Computed values

Crystal	Space group	Case	Theory	Result
epsilon-Ag<sub>3</sub>Sn	-	+0.8% axial strain in the [001] direction	DFT-PBE	longest Sn bond length in the first coordination shell 3.056 angstrom; average transverse strain -0.322 %
SnSi<sub>11</sub>	Cm, No. 8	at 6 GPa	DFT (r2SCAN)	longest Sn bond length in the first coordination shell 2.514 angstrom; ΔV/V -6.536 %